DFT results

AlN(0001) surface precovered with 3/4 ML OH and 1/4 ML H2O atop Al, with 4.0 HCl per nm² then adsorbed, 1.00 nm² supercell / RPBE//r²SCAN+rVV10 (remark: a rebuilt layer, which a real surface needn't reach; the polar slab has an unscreened field; the starting surface has a lower form) / vacuum-level shift ΔE_vac from the unmodified surface, with the slab-interior potential as reference 1.01 eV
Si0.5Ge0.5(100) p(2×2) buckled-dimer surface with 1.6 H atoms nm⁻² adsorbed on the initially clean surface, 1.23 nm² supercell / RPBE//r²SCAN+rVV10 (remark: one random arrangement of the alloy; r2SCAN+rVV10 missed its lab check on level shifts) / vacuum-level shift ΔE_vac from the unmodified surface, with the slab-interior potential as reference -0.04 eV
GaN(10-10), with one NH2 on each top Ga and one H on each top N, after replacing 4.1 NH2 per nm² by Cl, 0.99 nm² cell / RPBE//r²SCAN+rVV10 / vacuum-level shift ΔE_vac from the unmodified surface, with the slab-interior potential as reference 0.75 eV
diamond(100)-(2×1), with one H on each dimer atom, after adsorbing 15.8 O per nm², 1.01 nm² cell / r²SCAN+rVV10 (remark: this method missed its lab check on level shifts) / vacuum-level shift ΔE_vac from the unmodified surface, with the slab-interior potential as reference 2.17 eV
Ge(111), each top Ge atom capped by one Cl, after adsorption of 9.6 Cl nm⁻², 1.25 nm² supercell / RPBE//r²SCAN+rVV10 (remark: a rebuilt layer, which a real surface needn't reach; r2SCAN+rVV10 missed its lab check on level shifts) / vacuum-level shift ΔE_vac from the unmodified surface, with the slab-interior potential as reference 0.47 eV
initially clean In0.5Ga0.5As(110) after adsorption of 4.1 Cl atoms per nm², 1.46 nm² supercell / RPBE//r²SCAN+rVV10 (remark: a rebuilt layer, which a real surface needn't reach; r2SCAN+rVV10 missed its lab check on level shifts; the alloy is an ordered stand-in) / vacuum-level shift ΔE_vac from the unmodified surface, with the slab-interior potential as reference 1.26 eV
S-substituted amorphous Al2O3 (14.4 O/nm² replaced, initially bare surface), 1.11 nm² supercell / rev-vdW-DF2//r²SCAN+rVV10 (remark: a rebuilt layer, which a real surface needn't reach; one patch of a glass that a learned potential made; the slab may be too thin) / vacuum-level shift ΔE_vac from the unmodified surface, with the slab-interior potential as reference 1.04 eV
initially clean anatase TiO2(001) after adsorption of 0.8 HF/nm², 1.28 nm² supercell / RPBE//r²SCAN+rVV10 (remark: a rebuilt layer, which a real surface needn't reach; the starting surface has a lower form) / vacuum-level shift ΔE_vac from the unmodified surface, with the slab-interior potential as reference 0.49 eV
Si(100)-(2×1), with one Br on each dimer atom, after replacing 6.8 Br per nm² by F, 1.18 nm² cell / HSE06//r²SCAN+rVV10 (remark: r2SCAN+rVV10 missed its lab check on level shifts) / vacuum-level shift ΔE_vac from the unmodified surface, with the slab-interior potential as reference 0.82 eV
initially clean InP(110) after adsorption of 5.4 Br atoms per nm², 1.47 nm² supercell / HSE06//r²SCAN+rVV10 (remark: a rebuilt layer, which a real surface needn't reach; r2SCAN+rVV10 missed its lab check on level shifts) / vacuum-level shift ΔE_vac from the unmodified surface, with the slab-interior potential as reference 1.35 eV
4H-SiC(000-1), with one H on each top C atom, after replacing 9.2 H per nm² by Br, 0.98 nm² cell / HSE06//r²SCAN+rVV10 (remark: a rebuilt layer, which a real surface needn't reach; on the hexagonally stacked one of this polytype's two terraces; r2SCAN+rVV10 missed its lab check on level shifts) / vacuum-level shift ΔE_vac from the unmodified surface, with the slab-interior potential as reference 2.44 eV
tetragonal SrTiO3(001) with SrO termination, initially bare, after uptake of 7.4 HF/nm², 1.21 nm² supercell / RPBE//r²SCAN+rVV10 (remark: a rebuilt layer, which a real surface needn't reach) / vacuum-level shift ΔE_vac from the unmodified surface, with the slab-interior potential as reference 2.50 eV
NH2/NH-terminated β-Si3N4(10-10) (4.5/4.5 per nm²) after swapping 0.8 NH2 per nm² for F, 1.32 nm² supercell / rev-vdW-DF2//r²SCAN+rVV10 / vacuum-level shift ΔE_vac from the unmodified surface, with the slab-interior potential as reference 0.21 eV
initially clean GaAs(110) after adsorption of 8.9 H atoms per nm², 1.35 nm² supercell / HSE06//r²SCAN+rVV10 (remark: r2SCAN+rVV10 missed its lab check on level shifts) / vacuum-level shift ΔE_vac from the unmodified surface, with the slab-interior potential as reference -0.18 eV
initially pristine α-MoO3(010) with HCl adsorbed at 5.4 nm⁻², 1.29 nm² supercell / rev-vdW-DF2//r²SCAN+rVV10 (remark: a rebuilt layer, which a real surface needn't reach; the slab may be too thin) / vacuum-level shift ΔE_vac from the unmodified surface, with the slab-interior potential as reference -0.44 eV
hydroxylated monoclinic ZrO2(001), with 7.5 bridging OH per nm², after replacing 3.7 OH per nm² by Br, 1.07 nm² supercell / RPBE//r²SCAN+rVV10 / vacuum-level shift ΔE_vac from the unmodified surface, with the slab-interior potential as reference 0.93 eV
OH-bearing a-Ta2O5 + 1.6 HCl(ads)/nm² in a rearranged geometry, 1.27 nm² supercell / rev-vdW-DF2//r²SCAN+rVV10 (remark: one patch of a glass that a learned potential made; the starting surface has a lower form) / vacuum-level shift ΔE_vac from the unmodified surface, with the slab-interior potential as reference 0.75 eV
initially bare α-quartz SiO2(0001), closed by siloxane bridges, after replacing 2.8 O per nm² by S, 1.44 nm² supercell / RPBE//r²SCAN+rVV10 / vacuum-level shift ΔE_vac from the unmodified surface, with the slab-interior potential as reference -0.09 eV
a rearranged form of hydroxylated hexagonal La2O3(0001), with OH, after replacing 2.5 OH per nm² by Cl, 1.20 nm² cell / r²SCAN+rVV10 (remark: a rebuilt layer, which a real surface needn't reach) / vacuum-level shift ΔE_vac from the unmodified surface, with the slab-interior potential as reference 0.99 eV
rearranged surface-fluorinated wz-ZnO(10-10) slab bearing F, with a further 2 F substituted for each of 1.5 O atoms per nm², 1.34 nm² supercell / HSE06//r²SCAN+rVV10 (remark: a rebuilt layer, which a real surface needn't reach) / vacuum-level shift ΔE_vac from the unmodified surface, with the slab-interior potential as reference 0.18 eV